| Crystal | Symmetry | System | Functional | Remark | Formation energy [eV] |
|---|---|---|---|---|---|
| Ga₃PSb₂ | P3m1 | neutral P-on-Ga antisite defect (site 1 of 6), 36-atom cell, from the pure elements | PBE | - | 1.58 |
| gamma-InSe | R3m | neutral Se vacancy (site 2 of 2), 28-atom cell, Se-rich | LDA | - | 2.27 |
| O₃Sc₂ | R3̄c | neutral O self-interstitial, 40-atom cell, O-rich | PBEsol | - | 1.20 |
| NaO₂Ti | R3m | neutral Ti vacancy defect, 28-atom cell, from the pure elements | r2SCAN+D3(BJ) | doubtful: it includes the strain energy of another functional's geometry | 1.17 |
| defect chalcopyrite CdGa2Se4 | I-4 | neutral Se vacancy, under +3% of biaxial strain in the (001) plane, 35-atom cell, from the pure elements | PET-OMat-S+D3(BJ) (machine-learned potential) | - | 2.43 |
| Cu3Al | P4/mmm | neutral Al-on-Cu antisite (site 2 of 2), 32-atom cell, Al-rich | PBE | - | -0.23 |
| HfZrTi2N4 | Pmmm | neutral Hf vacancy, 32-atom cell, from the pure elements | r2SCAN+rVV10+SOC | doubtful: it includes the strain energy of another functional's geometry | 3.72 |
| F₂SeZr | P4/mmm | neutral Zr vacancy defect, 32-atom cell, from the pure elements | LDA | doubtful: it includes the strain energy of another functional's geometry | 5.51 |
| NiPt₃Si₄ | I4mm | neutral Si vacancy defect (next to 1 Ni and 5 Pt), 32-atom cell, from the pure elements | r²SCAN | doubtful: it includes the strain energy of another functional's geometry | 0.80 |
| Hf₂S₆Zr | - | neutral S vacancy defect (next to 2 Hf and 1 Zr) in a sheet, 27-atom cell, from the pure elements | LDA | doubtful: it includes the strain energy of another functional's geometry | 3.39 |
| C₃NbTaTi | I4mm | neutral C vacancy defect (next to 1 Nb, 4 Ta and 1 Ti), 30-atom cell, from the pure elements | PBE | - | 0.39 |
| CuZn2InSe4 | I-42m | neutral Cu vacancy, 32-atom cell, from the pure elements | PW91 | doubtful: it includes the strain energy of another functional's geometry | 0.51 |
| AlAs₅In₆P₂ | P1 | neutral As vacancy defect (site 4 of 5), 28-atom cell, from the pure elements | PBEsol | - | 2.32 |
| beta-N₄Si₃ | P6₃/m | neutral N-on-Si antisite defect, 28-atom cell, N-rich | PBE | - | 7.41 |
| Ga₃LaPd | I4̄m2 | neutral La vacancy defect, 25-atom cell, from the pure elements | MACE-MPA-0 (machine-learned potential) | - | 3.79 |
| GeN₄SiSn | P2₁/m | neutral Ge-on-Sn antisite defect, 28-atom cell, from the pure elements | PBE | - | -0.85 |
| corundum-type In₂O₃ | - | neutral In vacancy defect, 30-atom cell, O-rich | SevenNet-0 (machine-learned potential) | - | 3.85 |
| Mo₇N₈W | Pmm2 | neutral Mo vacancy defect (site 1 of 5), 32-atom cell, from the pure elements | r²SCAN | - | 1.08 |
| fcc Cu | - | neutral H interstitial, 27-atom cell, from the pure elements | vdW-DF-cx | doubtful: it includes the strain energy of another functional's geometry | 0.42 |
| ZrTe2 | P-3m1 | neutral Zr vacancy, 27-atom cell, Zr-rich | PBE+D3(BJ) | - | 4.37 |
| NbSi₄Ti₃ | Pmmm | neutral Si vacancy defect (site 1 of 2), under +1% of biaxial strain in the (001) plane (on the ordered crystal's own axes), 32-atom cell, from the pure elements | PBEsol | - | 2.23 |
| S₂WZr | Pmm2 | neutral S vacancy defect (next to 4 W and 2 Zr), 32-atom cell, from the pure elements | PBE | - | 1.89 |
| Ba2NbSnO6 | P4/mmm | neutral Ba vacancy, 30-atom cell, from the pure elements | optB88-vdW | - | 4.46 |
| NbTi3O8 | Cmmm | neutral O vacancy (site 2 of 3), 24-atom cell, from the pure elements | r²SCAN | - | 6.11 |